Calculated properties

[PET-MAD-S 1.6 (machine-learned potential)] KNbSe3 (No. 160), P = 4.5 GPa: V/N = 25.4 A^3/atom
[PET-OMAD-S (machine-learned potential)] PbSnCdS3 (No. 107): V/N = 23.3 A^3/atom